Simulation summary

LDA run on WMoC [R3m] (remark: doubtful: it includes the strain energy of another functional's geometry) finished: E_form = -0.11 eV/atom
PBE run on LaBiAl2O6 [Imm2] (remark: doubtful: it includes the strain energy of another functional's geometry) finished: E_form = -2.70 eV/atom
rev-vdW-DF2 run on NbReS2Se2 [Cm] finished: E_form = -0.86 eV/atom
LDA run on HfTaSi2 [P4/mmm] finished: E_form = -0.33 eV/atom
PBEsol run on HfSi2 (hafnium disilicide) [Fm-3m] finished: E_form = 0.21 eV/atom
PBE run on Fe2CoNi [R3m] finished: E_form = 0.06 eV/atom
PBEsol run on LuNbO4 (lutetium niobate) [P2_1] (remark: doubtful) finished: E_form = -3.15 eV/atom
BLYP+D3(BJ) run on Ba2MgCl6 [P-3m1] (remark: doubtful: it includes the strain energy of another functional's geometry) finished: E_form = -2.73 eV/atom
rSCAN run on La5LuO9 [R3] (remark: doubtful: it includes the strain energy of another functional's geometry) finished: E_form = -3.75 eV/atom
PBEsol run on HfZrVN3 [Imm2] finished: E_form = -1.55 eV/atom
PET-OMat-S (machine-learned potential) run on Li12ReMoN8 [P-4m2] finished: E_form = -0.75 eV/atom
PET-OMat-S (machine-learned potential) run on TaW [Cmmm] finished: E_form = -0.06 eV/atom
rev-vdW-DF2 run on In5Al2As5Sb2 [R3m] (remark: doubtful: it includes the strain energy of another functional's geometry) finished: E_form = -0.20 eV/atom
PBE run on Re6CdGeC2 [P4/mmm] finished: E_form = 0.55 eV/atom
PBEsol run on HgBe2S2Se [Imm2] finished: E_form = -0.68 eV/atom
MACE-MPA-0 (machine-learned potential) run on TaCrN2 [P3m1] finished: E_form = -0.68 eV/atom